DFT results

Crystal & System & Functional & Remark & Result \\
\hline
adsorbate-free W(110) & reaction BH3 → BH2* + H* (dissociative adsorption), 1.13 nm² cell & transition-state theory on rev-vdW-DF2//r2SCAN+rVV10 & r2SCAN+rVV10 missed its lab check on barriers & log10[k(100 °C)/s⁻¹], starting from the adsorbed state 9.1; log10[k(200 °C)/s⁻¹], starting from the adsorbed state 10.1; log10[k(300 °C)/s⁻¹], starting from the adsorbed state 10.7; log10[k(400 °C)/s⁻¹], starting from the adsorbed state 11.2 \\
clean Si(001)-2×1, with its top layer of Ge & reaction In (second layer) + Ge (top layer) → In (top layer) + Ge (second layer) (direct exchange between the top two layers; the two bonded atoms swap places directly, with no adatom or vacancy to help), 2.36 nm² cell & transition-state theory on rev-vdW-DF2//r2SCAN+rVV10 & not checked against measurements & decadic logarithm of the kinetic constant for passing over the barrier, k in s⁻¹, at 400 °C 8.0; decadic logarithm of the kinetic constant for passing over the barrier, k in s⁻¹, at 600 °C 9.1; decadic logarithm of the kinetic constant for passing over the barrier, k in s⁻¹, at 800 °C 9.8; decadic logarithm of the kinetic constant for passing over the barrier, k in s⁻¹, at 1000 °C 10.3 \\
hydroxylated α-Al2O3(0001), with 15.3 bridging OH per nm² & reaction O-MoF5* + H2O → O-MoF4(OH)* + HF (co-reactant's ligand exchange; following O-H* + MoF6 → O-MoF5* + HF; the grafted Mo is bonded to one O of the surface), 1.37 nm² cell & transition-state theory on RPBE//r2SCAN+rVV10 & r2SCAN+rVV10 missed its lab check on barriers; the saddle may be that of another motion & log10[k(300 °C)/s⁻¹], starting from the adsorbed state -0.8; log10[k(400 °C)/s⁻¹], starting from the adsorbed state 0.8 \\
H-precovered In$_{0.25}$Ga$_{0.75}$N(0001), reaction site excepted & reaction CH3* + H* → CH4(g) (recombinative desorption) at two neighbouring top atoms (Ga-CH3 and Ga-H), H on three top atoms in four, 1.11 nm² cell & transition-state theory on rev-vdW-DF2//r2SCAN+rVV10 & r2SCAN+rVV10 missed its lab check on barriers; one random arrangement of the alloy & decadic logarithm of the kinetic constant for passing over the barrier, k in s⁻¹, at 700 °C 1.9; decadic logarithm of the kinetic constant for passing over the barrier, k in s⁻¹, at 900 °C 3.8; decadic logarithm of the kinetic constant for passing over the barrier, k in s⁻¹, at 1100 °C 5.2 \\
Ru(0001) with 1.0 F per nm² on its terrace & etch step *RuF + *F → RuF2(g) (the Ru is an adatom, and takes F from the terrace), 1.01 nm² cell & transition-state theory on r2SCAN+rVV10 & not checked against measurements; a higher saddle may lie on the way; the products lie above the transition state & decimal logarithm of the rate constant for surmounting the barrier (s⁻¹) at T = 25 °C 3.4; decimal logarithm of the rate constant for surmounting the barrier (s⁻¹) at T = 250 °C 7.3; decimal logarithm of the rate constant for surmounting the barrier (s⁻¹) at T = 600 °C 9.4 \\
clean InP(110) & reaction AsH3(g) → AsH2* + H* (dissociative adsorption; AsH2 goes to the In atom and H to the P atom) at two top atoms that surface each other across a trough (bare In and bare P), 1.47 nm² cell & transition-state theory on HSE06-D3(BJ)//r2SCAN+rVV10 & r2SCAN+rVV10 missed its lab check on barriers & base-10 log of the elementary-step rate constant, in s⁻¹, from the adsorbed initial state at 400 °C 10.4; base-10 log of the elementary-step rate constant, in s⁻¹, from the adsorbed initial state at 550 °C 10.7; base-10 log of the elementary-step rate constant, in s⁻¹, from the adsorbed initial state at 700 °C 11.0 \\
Si(001)-(2×1):H at an in-plane strain of −1.5% & reaction Ge (second layer) + Si (top layer) → Ge (top layer) + Si (second layer) (direct exchange between the top two layers; the two bonded atoms swap places directly, with no adatom or vacancy to help), 2.29 nm² cell & transition-state theory on RPBE//r2SCAN+rVV10 & not checked against measurements; a spin crossing wasn't calculated; a structure isn't fully relaxed; its electronic state is in doubt & decadic logarithm of the kinetic constant for passing over the barrier, k in s⁻¹, at 400 °C -9.4; decadic logarithm of the kinetic constant for passing over the barrier, k in s⁻¹, at 600 °C -4.0; decadic logarithm of the kinetic constant for passing over the barrier, k in s⁻¹, at 800 °C -0.6; decadic logarithm of the kinetic constant for passing over the barrier, k in s⁻¹, at 1000 °C 1.7 \\
amorphous InGaZnO$_{4}$ surface with an OH density of 6.9 nm⁻² & reaction O-H* + HfCl4 → O-HfCl3* + HCl (first ligand exchange), 1.16 nm² cell & transition-state theory on ωB97M-V//r2SCAN+rVV10 & r2SCAN+rVV10 missed its lab check on barriers; a more strongly bound state lies off this path; one patch of a glass that a learned potential made; the products lie above the transition state & log10[k(100 °C)/s⁻¹], starting from the adsorbed state -3.8; log10[k(200 °C)/s⁻¹], starting from the adsorbed state -0.3; log10[k(300 °C)/s⁻¹], starting from the adsorbed state 2.0; log10[k(400 °C)/s⁻¹], starting from the adsorbed state 3.6 \\
clean Si(001)-2×1, strained by −1.5% in its plane & reaction C (second layer) + Si (top layer) → C (top layer) + Si (second layer) (direct exchange between the top two layers; the two bonded atoms swap places directly, with no adatom or vacancy to help), 2.29 nm² cell & transition-state theory on r2SCAN+rVV10 & not checked against measurements; a bare dimer is flat rather than buckled in some state & decadic logarithm of the kinetic constant for passing over the barrier, k in s⁻¹, at 400 °C -3.2; decadic logarithm of the kinetic constant for passing over the barrier, k in s⁻¹, at 600 °C 0.6; decadic logarithm of the kinetic constant for passing over the barrier, k in s⁻¹, at 800 °C 2.9; decadic logarithm of the kinetic constant for passing over the barrier, k in s⁻¹, at 1000 °C 4.5 \\
Mo(110) with 3.6 F/nm² on the terrace & etch step *MoF4 + *F → MoF5(g) (the Mo is an adatom, and takes F from the terrace), 1.12 nm² cell & transition-state theory on r2SCAN+rVV10 & not checked against measurements; a higher saddle may lie on the way; the products lie above the transition state & decimal logarithm of the rate constant for surmounting the barrier (s⁻¹) at T = 25 °C -3.7; decimal logarithm of the rate constant for surmounting the barrier (s⁻¹) at T = 250 °C 3.2; decimal logarithm of the rate constant for surmounting the barrier (s⁻¹) at T = 600 °C 6.9 \\
θ-TaN(0001), with a full layer of NH in the places of the next N & reaction N-H* + HfCl4 → N-HfCl3* + HCl (first ligand exchange), 0.89 nm² cell & transition-state theory on r2SCAN+rVV10 & this method missed its lab check on barriers; its electronic state is in doubt & log10[k(100 °C)/s⁻¹], starting from the adsorbed state 9.0; log10[k(200 °C)/s⁻¹], starting from the adsorbed state 9.8; log10[k(300 °C)/s⁻¹], starting from the adsorbed state 10.4; log10[k(400 °C)/s⁻¹], starting from the adsorbed state 10.8 \\
α-cristobalite SiO2(101) with 4.9 single silanols per nm² & reaction O-Hf(NEt2)3* + H2O + H2O → O-Hf(NEt2)2(OH)* + HNEt2 + H2O (co-reactant's ligand exchange; following O-H* + Hf(NEt2)4 → O-Hf(NEt2)3* + HNEt2; the grafted Hf is bonded to one O and one OH of the surface), 1.63 nm² cell & transition-state theory on ωB97M-V//r2SCAN+rVV10 & r2SCAN+rVV10 missed its lab check on barriers; a barrierless path may exist; a higher saddle may lie on the way; a lower path may exist & log10[k(100 °C)/s⁻¹], starting from the adsorbed state 5.4; log10[k(200 °C)/s⁻¹], starting from the adsorbed state 6.7; log10[k(300 °C)/s⁻¹], starting from the adsorbed state 7.5; log10[k(400 °C)/s⁻¹], starting from the adsorbed state 8.1 \\